First-principles data

compound  space group  system  functional  remark  result  expt.
BiSbS2I2  Pmc21  -  PBE+D3(BJ)  -  lattice constant a 4.105 Å; b lattice parameter 10.15 Å; lattice parameter c 8.449 Å; mass density 6.120 g/cm3; nearest-neighbor distance averaged over all atoms 2.766 Å; average distance d_avg from Sb to the 3 nearest atoms 2.631 Å  -
Zn6SeTe5  C2  -  SevenNet-0+D3(BJ) (machine-learned potential)  -  E_f -0.44 eV atom⁻¹  -
FeB-type TiSi  Pnma  -  rev-vdW-DF2  doubtful: it includes the strain energy of another functional's geometry  E_f -0.75 eV atom⁻¹  formation enthalpy -39.2 kcal/mol (orthorhombic)
tetragonal Ga2InP3  I-4m2  neutral In vacancy, 30-atom cell  DFT-PBEsol  -  M_tot per cell 1.06 μ_B; largest local spin magnetic moment μ_spin 0.082 μ_B  -
diamond-cubic Ge  Fd-3m  -  DFT-PBE  doubtful: the k-mesh, or the interpolation on it, may be too coarse  polycrystalline longitudinal sound velocity 4.762 km s⁻¹; polycrystalline shear wave velocity 2.796 km s⁻¹; elastic-constant Debye temperature TD 320.0 K  longitudinal speed of sound 5.41 km/s, transverse speed of sound 3.26 km/s, Debye temperature 360 K (3-layer polytype, calorimetric, fitted where Cm = half of 3R)
monoclinic molybdenum(IV) telluride  P21/m  neutral H at an interstitial site, 24-atom cell  DFT (r2SCAN)  -  near-Fermi-level density of states (DOS, window half-width ≈ 0.4 eV) 0.324 states/eV per atom  -
monoclinic diarsenic triselenide  P21/c  free-standing 2D crystal, 2 layers  PBE+D3(BJ)  -  effective mass of electrons 1.07 m₀  -
tetragonal HgK2O2(100) slab  I4/mmm  3.9 Å film  revPBE+D3(BJ)  doubtful: it includes the strain energy of another functional's geometry  surface energy γ 0.49 J/m^2  -
hexagonal In3Sr(0001) slab  P63/mmc  7.5 Å film  DFT-PBEsol  doubtful  near-Fermi-level density of states (DOS, window half-width ≈ 0.2 eV) 0.527 states/eV per atom  -
gold  -  film, in (001) orientation,, about 10 Å thick  DFT-PBE  -  workfunction 5.06 eV  -
rock-salt SnTe  Fm-3m  (110) surface, 4.5 Å film  DFT (r2SCAN)  -  CBM depth below vacuum 3.74 eV  SnTe (cubic, Fm-3m): electron affinity 4.5 eV (298 K)
hexagonal gadolinium trichloride(0001) slab  P63/m  4.0 Å film  revPBE  -  magnetization M 1.75 μB per atom  -